Computed values

ordered In0.5Al1.5Se3 (space group Cm) was studied in DFT (r2SCAN) (remark: doubtful), where its conduction-band effective mass equals 0.14 m_0.
Ge3S2Se (space group P-3m1) was studied in DFT (PBEsol), where its volume equals 19.8 Å^3/atom.